First-principles data

rev-vdW-DF2 gives solid In(C9H11F6N2O)(Me)2 (C9H11F6N2O has SMILES CN(C)CCN=C(C=C([O-])C(F)(F)F)C(F)(F)F) (molecular solid, space group P21/c, 4 f.u. per primitive cell, ordered approximation to the disordered crystal) a d_avg(In–O) of 2.323 Å, a d_avg(In–N) of 2.404 Å, a d_avg(In–C) of 2.171 Å, a minimum intermolecular O–H distance of 2.45 Å, a minimum intermolecular F–H distance of 2.43 Å and a minimum intermolecular F–C distance of 3.04 Å.
r²SCAN predicts that a-InGaZnO_x (In:Ga:Zn = 1:4:1) (remark: a learned potential made the glass) has a mean In–O bond length, d(In–O) of 2.172 Å, a mean Ga–O bond length, d(Ga–O) of 1.898 Å, a mean Zn–O bond length, d(Zn–O) of 2.022 Å, a mean first-shell coordination number of In of 5.42, a mean first-shell coordination number of Ga of 4.43 and a mean first-shell coordination number of Zn of 4.31.
rev-vdW-DF2 predicts that solid In2(C10H22N2O2)(Me)4 (C10H22N2O2 has SMILES CC(C)(C)N([O-])CCN([O-])C(C)(C)C) (hypothetical molecular crystal isostructural with its gallium counterpart, space group C2/c, 2 formula units per primitive cell) (remark: the real compound may be bridged, and far less volatile) has a d_avg(In–O) of 2.150 Å, a d_avg(In–C) of 2.175 Å, a d_avg(In–N) of 2.332 Å, a minimum intermolecular C–H distance of 2.76 Å, a shortest intermolecular hydrogen–hydrogen contact distance of 2.32 Å and a minimum intermolecular O–C distance of 3.37 Å.
rev-vdW-DF2 predicts that solid In(C6H13O)3(C7H10N2) (C6H13O has SMILES CCC(C)([O-])CC, C7H10N2 has SMILES CN(C)c1ccncc1) (molecular crystal, space group P21/c, 4 formula units per primitive cell) has a d_avg(In–O) of 2.055 Å, a d_avg(In–N) of 2.235 Å, a minimum intermolecular O–H distance of 2.28 Å, a shortest intermolecular hydrogen–hydrogen contact distance of 2.20 Å and a minimum intermolecular C–H distance of 2.78 Å.
r²SCAN gives amorphous indium zinc oxide with In:Zn = 1:5 (remark: a learned potential made the glass) a mean In–O bond length, d(In–O) of 2.180 Å, a mean Zn–O bond length, d(Zn–O) of 2.002 Å, a mean first-shell coordination number of In of 5.36, a mean first-shell coordination number of Zn of 4.11 and a mean first-shell coordination number of O of 3.99.
r²SCAN gives a-InSnZnO_x (In:Sn:Zn = 1:1:1) (remark: a learned potential made the glass; not checked against measurements) a mean In–O bond length, d(In–O) of 2.192 Å, a mean Sn–O bond length, d(Sn–O) of 2.079 Å, a mean Zn–O bond length, d(Zn–O) of 2.036 Å, a mean first-shell coordination number of In of 5.60, a mean first-shell coordination number of Sn of 5.83 and a mean first-shell coordination number of Zn of 4.35.
r²SCAN predicts that a-InHfZnO_x (In:Hf:Zn = 3:1:2) (remark: a learned potential made the glass; not checked against measurements) has a mean In–O bond length, d(In–O) of 2.187 Å, a mean Hf–O bond length, d(Hf–O) of 2.133 Å, a mean Zn–O bond length, d(Zn–O) of 2.028 Å, a mean first-shell coordination number of In of 5.62, a mean first-shell coordination number of Hf of 6.28 and a mean first-shell coordination number of Zn of 4.33.
r²SCAN predicts that amorphous InGaZnO4 of low density (4.75 g/cm³) (remark: a learned potential made the glass) has a mean In–O bond length, d(In–O) of 2.150 Å, a mean Ga–O bond length, d(Ga–O) of 1.864 Å, a mean Zn–O bond length, d(Zn–O) of 1.982 Å, a mean first-shell coordination number of In of 5.05, a mean first-shell coordination number of Ga of 4.10 and a mean first-shell coordination number of Zn of 3.92.